FeB-type HfSi(210) (space group Pnma) was studied in RPBE, where its H adsorption energy (RPBE) equals -0.05 eV. YMgGe (space group P6̄2m) was studied in r²SCAN, where its E_form equals -0.7 eV/atom. Th5OsPt4 (space group I4/m) was studied in r²SCAN+rVV10, where its magnetic moment equals 0.0 Bohr magnetons per atom. Ag₈CoSn₃Te₄S₈(010) (space group Fmm2) was studied in r²SCAN+rVV10, where its surface energy σ equals 0.4 J/m2. Within LDA, Sc₂PdAl₈(112) (space group P4/mmm) is found to have a surface energy σ of 1.5 J/m2. Within r²SCAN, Ca₄Hg₃Sb(211) (space group Im3̄m) is found to have an E_vac − E_F of 3.0 eV. Experiment gives KH2PO4 (tetragonal, I-42d) a bulk modulus of 27 GPa (298 K, Reuss value from single-crystal elastic constants). Within r²SCAN+rVV10, KH₂PO₄ (space group P1̄) is found to have a bulk elastic modulus of 32 GPa. Within r²SCANh, InSbTe3 (space group P21/m) is found to have a calculated lowest direct bandgap of 0.29 eV, a density of 6.15 g/cm3 and an E_compound − E_competing phases of 34 meV per atom. IrV₃O₉ (space group C2/c) (element: O, u: V 0) was studied in r²SCAN+U with 0 eV on V, where its surface oxygen vacancy formation energy equals 1.96 eV. Within r²SCAN, Mg₂Pt₃Sn₂(112̄0) (space group R3m) is found to have an E_vac − E_F of 4.3 eV. Within r²SCAN, of the electrons alone, at long wavelengths, Ho3TaO7 (space group C2221) is found to have a birefringence of 0.044 and a refractive index n of 2.051. Zr₂AlSi(111) (space group Amm2) (sites: 2) was studied in RPA, on RPBE's structures, where its adsorption energy of CO in the random phase approximation equals -1.46 eV. Mg₂Ni₃P (space group R3̄m) was studied in r²SCAN+rVV10, where its bulk elastic modulus equals 147 GPa. La2MgAl7 (space group P-4m2) was studied in r²SCAN+rVV10, where its cell volume per atom equals 22 A^3/atom. In11CrMo12O48 (space group Cmmm) was studied in r²SCAN+U, where its shear elastic modulus equals 90 GPa and its Young's modulus equals 236 GPa. Within HSE, Al3BN4 (space group Cm) is found to have a calculated lowest direct bandgap of 5.29 eV. ZnAu₂O₄(001) (space group I4₁/amd) was studied in GGA-PBEsol, where its E_vac − E_F equals 6.2 eV. Within r²SCAN, Ti5TaN6 (space group C2/m) is found to have a shear elastic modulus of 194 GPa and a Young's modulus of 481 GPa. In₂TeSe (space group R3m) was studied in HSE, where its calculated lowest direct bandgap equals 0.98 eV and its bandgap calculated with spin–orbit coupling (SOC) equals 0.88 eV. Within r²SCAN, the (0001) surface of Na6CuGe2 (space group R-3m) is found to have an E_vac − E_F of 2.1 eV. Cu8Mg16In7MoSe32 (space group P1) was studied in r²SCAN+rVV10, where its magnetic moment equals 0.0 Bohr magnetons per atom. Ba₂CuWO₆ (space group I4/mmm) was studied in r²SCAN, where its bulk elastic modulus equals 129 GPa. Within r²SCAN+rVV10, FeIn₂₄Si₁₁S₃₆ (space group P1) (remark: the magnetic order is undecided) is found to have a maximum magnetic moment on an individual atom of 3.25 μB, a magnetic polarization J of 0.03 T and an energy advantage of parallel spin alignment over the best alternative arrangement of 0.0 meV per magnetic atom. Within r²SCAN+rVV10, Cs₂BaP₂O₇ (space group P2₁/c) is found to have an E_form of -2.8 eV/atom.